DFT results

Q: What does B3LYP give for ZrCoBi (F-43m) (-0.75% uniaxial strain along [110])?
A: The calculated Eg^dir is 2.839 eV.

Task: estimate the PBEsol result for 4H-SiC (P63mc) (+0.8% uniaxial strain along [1-100]).
Answer: hole effective mass (harmonic mean over directions) 0.764 mₑ, elastic strain energy 0.816 meV per atom and longitudinal stress in uniaxial tension (+) or compression (−) 3.688 GPa
As measured, unstrained SiC (4H, P63mc) has a hole mass of 1 m_e (300 K).

Q: What does PET-OMat-S (machine-learned potential) give for IrCo3 (R-3m)?
A: The volume per atom is 12.1 A^3/atom.

Task: estimate the r2SCAN result for PbZrO3 (Amm2) ((001) in-plane biaxial strain of +1.6%, no out-of-plane cell relaxation).
Answer: me* 0.36 mₑ

Q: What does PBE give for a free-standing 2D crystal of Sb2Se3 (remark: without LO-TO splitting)?
A: The highest-frequency Γ mode without LO–TO splitting is 204 cm⁻¹.

Q: What does MEAM (force field) give for MnFe3 (C2/m) (uniaxial strain ∥ [001]: +1.5%)?
A: The volume per atom is 12.0 A^3/atom.

Task: estimate the PBE result for wurtzite-derived ZnSiN2 (uniaxial strain ∥ [010]: +3%).
Answer: me* 0.32 mₑ

Q: What does PBE+U give for LaBiV2O8 (I-4m2)?
A: The calculated gap between occupied and unoccupied bands at the sampled k-points (may overestimate the band gap, reported as 0 below 0.1 eV) is 3.27 eV.